Within ωB97M-V//r²SCAN+rVV10, RuCp2 adsorbed on AlN(10-10), with one OH on each top Al and one H on each top N (coverage 1.08 per nm², intact) (remark: not checked against measurements; the surface is metastable, as it has a lower form) is found to have an adsorption energy (negative if bound) of -0.65 eV. SiCl4_ad on the NiSi(111) facet terminated by both Ni and Si and already bearing CH2CHCH2 at a surface density of 1.7 nm⁻² (1.16 nm² surface supercell) was studied in rev-vdW-DF2 (remark: this method missed its lab check on clean surfaces), where its adsorption energy (negative if bound) equals -0.46 eV and its change in adsorption energy from the clean surface (positive if weaker) equals -0.05 eV. Within RPBE-D3//r²SCAN+rVV10, EtSH adsorbed on GaN(0001), with three F for every four top Ga atoms (molecular adsorption, coverage 0.95 nm⁻²) (remark: not checked against measurements; the slab has an unscreened polarization field; a bond of the surface opens) is found to have an adsorption energy (negative if bound) of -1.78 eV. NiCp(NO) adsorbed on Al-terminated Ni2Al3(10-11) was studied in RPBE//rev-vdW-DF2 (remark: the same calculation in rev-vdW-DF2 missed its lab check; some starts fell apart, so it may be short-lived), where its adsorption energy (negative if bound) equals -1.90 eV and its formation energy (against Ni(s), CH4(g), NH3(g), H2O(g) and H2(g)) equals 7.69 eV. WOF4 on Si-terminated tetragonal WSi2(112) with 12.1 preadsorbed O atoms per nm² (1.24 nm² surface supercell) was studied in RPBE//rev-vdW-DF2 (remark: the same calculation in rev-vdW-DF2 missed its lab check on clean surfaces; the surface itself rearranges; an adsorbed state may be short-lived; it may split as it lands; may include a further rebuilding of the surface), where its adsorption energy (negative if bound) equals 0.63 eV and its change in adsorption energy from the clean surface (positive if weaker) equals 0.64 eV. SiH3Cl adsorbed on Ni-terminated δ-Ni2Si(100) (axes b < a < c) precovered with 5.7 Cl per nm² (1.05 nm² surface supercell) was studied in RPBE//rev-vdW-DF2 (remark: the same calculation in rev-vdW-DF2 missed its lab check on clean surfaces; the layer rearranges into a higher form than its reference, and a lower one may exist), where its adsorption energy (negative if bound) equals -0.45 eV. Within RPBE//rev-vdW-DF2, Al(N(CH3)2)2(dmap) adsorbed on Al/Cu-terminated η2-CuAl(001) (axes b < c < a) (dmap: 1-dimethylamino-2-propoxide) (remark: the same calculation in rev-vdW-DF2 missed its lab check) is found to have an adsorption energy (negative if bound) of -0.91 eV and a formation energy (against Al(s), CH4(g), H2O(g), NH3(g) and H2(g)) of 8.01 eV. CO2 adsorbed on the Al-terminated NiAl(100) surface was studied in rev-vdW-DF2 (remark: this method missed its lab check), where its adsorption energy (negative if bound) equals -2.13 eV and its formation energy (against H2O(g), CH4(g) and H2(g)) equals -0.14 eV. Within r²SCAN+rVV10 in VASP, trifluoroacetylacetone (enol) adsorbed on bare C54-TiSi2(001) (coverage 0.64 per nm², intact) (remark: not checked against measurements; the thin slab distorts; the surface is metastable, as it has a lower form) is found to have an adsorption energy (negative if bound) of -3.07 eV. atomic Cl adsorbed on Si-terminated CoSi2(111) precovered with 2.7 Me-amd per nm² (1.49 nm² cell, Me-amd: N,N'-dimethylacetamidinate) was studied in r²SCAN+rVV10//rev-vdW-DF2 (remark: the same calculation in rev-vdW-DF2 missed its lab check on clean surfaces; the layer rearranges into a lower form than its reference; the layer has a lower arrangement that the search missed), where its adsorption energy (negative if bound) equals -3.79 eV. Ru(acac)2(CO)2 adsorbed on Ru(10-15) precovered with 4.1 CH3 per nm² (1.69 nm² cell, acac: acetylacetonate) was studied in optB88-vdW//rev-vdW-DF2 (remark: the same calculation in rev-vdW-DF2 missed its lab check on clean surfaces), where its adsorption energy (negative if bound) equals -2.54 eV. CH3OH adsorbed on CH2CHCH2-precovered Rh(211) with 2.8 CH2CHCH2 per nm² (1.07 nm² surface supercell) was studied in RPBE//rev-vdW-DF2 (remark: the same calculation in rev-vdW-DF2 missed its lab check on clean surfaces), where its adsorption energy (negative if bound) equals 0.22 eV and its change in adsorption energy from the clean surface (positive if weaker) equals 0.42 eV. Al(EtCp)(CH3)2 adsorbed on Al/Ru-terminated RuAl(110) was studied in optB88-vdW//rev-vdW-DF2 (remark: the same calculation in rev-vdW-DF2 missed its lab check; an adsorbate's ring lies on the surface, and has nearly left its metal), where its adsorption energy (negative if bound) equals -2.91 eV and its formation energy (against Al(s), CH4(g) and H2(g)) equals 5.08 eV. HBr adsorbate on hydroxylated monoclinic ZrO2(-111) with surface densities of 2.3 nm⁻² terminal OH, 2.3 nm⁻² bridging OH and 2.3 nm⁻² H2O (molecular adsorption, coverage 0.75 nm⁻²) was studied in HSE06-D3//r²SCAN+rVV10 (remark: not checked against measurements; at best metastable, as a reacted form is lower in r2SCAN+rVV10), where its adsorption energy (negative if bound) equals -0.47 eV. CHF3(ads) on clean Pd(111) (molecular adsorption, coverage 0.95 nm⁻²) was studied in vdW-DF2 (remark: the same calculation in r2SCAN+rVV10 missed its lab check), where its adsorption energy (negative if bound) equals -0.21 eV. Within optB88-vdW//rev-vdW-DF2, Si2H6 on Si/Ti-terminated Ti5Si3(0001) (remark: the same calculation in rev-vdW-DF2 missed its lab check; the program warned about an electronic state) is found to have an adsorption energy (negative if bound) of -2.42 eV and a formation energy (against SiH4(g) and H2(g)) of -2.29 eV. TaBr5 adsorbed on Al-terminated Al3Ta(110) precovered with 17.9 Ta per nm² (1.4 nm² cell) was studied in RPBE//rev-vdW-DF2 (remark: the same calculation in rev-vdW-DF2 missed its lab check on clean surfaces; an adsorbed state may be short-lived; it may split as it lands), where its adsorption energy (negative if bound) equals -5.15 eV and its change in adsorption energy from the clean surface (positive if weaker) equals -4.22 eV. H2 adsorbed on Si(111), with one Cl on each top Si atom (coverage 0.87 per nm², intact) was studied in HSE06-D3//r²SCAN+rVV10 (remark: not checked against measurements), where its adsorption energy (negative if bound) equals -0.05 eV. AlH3(N(CH3)3) adsorbed on Al-terminated Al3Ti(110) precovered with 17.9 Ti per nm² (1.4 nm² cell) was studied in RPBE//rev-vdW-DF2 (remark: the same calculation in rev-vdW-DF2 missed its lab check on clean surfaces; the program warned about an electronic state; an adsorbed state may be short-lived; it may split as it lands), where its adsorption energy (negative if bound) equals -3.24 eV and its change in adsorption energy from the clean surface (positive if weaker) equals -2.62 eV. H2 on aminated monoclinic HfO2(001) bearing 3.8 nm⁻² bridging NH2 and 3.8 nm⁻² bridging OH (molecular adsorption, coverage 0.95 nm⁻²) was studied in ωB97M-V//r²SCAN+rVV10 (remark: not checked against measurements; the surface is metastable, as it has a lower form), where its adsorption energy (negative if bound) equals -0.15 eV. NH2 on the (0001) surface of low quartz, α-SiO2, with 9.7 F per nm² (molecular adsorption, coverage 0.70 nm⁻²) was studied in HSE06-D3//r²SCAN+rVV10 (remark: not checked against measurements), where its adsorption energy (negative if bound) equals -0.37 eV. Within RPBE//rev-vdW-DF2, CO_ad on the RhAl(110) facet terminated by both Al and Rh and already bearing Al(CH3) at a surface density of 5.9 nm⁻² (1.01 nm² surface supercell) (remark: the same calculation in rev-vdW-DF2 missed its lab check on clean surfaces; the layer rearranges into a higher form than its reference, and a lower one may exist) is found to have an adsorption energy (negative if bound) of -0.37 eV and a change in adsorption energy from the clean surface (positive if weaker) of 1.15 eV. Within r²SCAN+rVV10, RuO4 on fluorinated TiO2(101) (anatase) carrying 5.2 terminal F and 5.2 bridging F per square nanometre (molecular adsorption, coverage 0.86 nm⁻²) (remark: not checked against measurements) is found to have an adsorption energy (negative if bound) of -0.35 eV. Within rev-vdW-DF2, Al(CH3)2Cl adsorbed on Al-terminated θ-CuAl2(001) precovered with 1.1 iPr-amd per nm² (1.83 nm² cell, iPr-amd: N,N'-diisopropylacetamidinate) (remark: this method missed its lab check on clean surfaces) is found to have an adsorption energy (negative if bound) of -1.36 eV.